Computed values

Task: estimate the HSE06 result for the Sn_{Hf} defect in amorphous aluminum-hafnium-oxygen (25 at.% Al, 12.5 at.% Hf and 62.5 at.% O) (mean over sites) (remark: this method failed its lab check; a learned potential made the glass).
Answer: effective on-site correlation energy U at charge -1 -0.73 eV